formula & space group & case & method & ⟨d(F–Si)⟩ (defect F, 2 neighbors, 64-site cell, 1 k-point) [Å] & ⟨d(C–Si)⟩ (defect C, 2 neighbors, 64-site cell, 1 k-point) [Å] \\
\hline
diamond cubic Si & Fd-3m & C on Si's site next to interstitial F, charge +1, C1 but nearly Cs symmetry & RPBE at r2SCAN's lattice & 1.789 & 1.974 \\